Computed values

MgLa2GeO6 in R-3, -2% biaxial strain in the (0001) plane
functional: TASK
electron effective mass: 1.63 m_0

Co2PdPtNi8 in C2/m
functional: HSE06 hybrid DFT
remark: doubtful
formation energy per atom: -0.23 eV atom⁻¹

BaB2HfO6 in R-3
functional: WC
hole effective mass (harmonic mean over directions): 3.810 m_0

rhombohedral Ga5Al2P3Sb4 in R3m, +3% biaxial strain parallel to (0001)
functional: MACE-MPA-0 (machine-learned potential)
E_strain: 16.84 meV per atom
average in-plane normal stress (+ tensile, − compressive): 3.362 GPa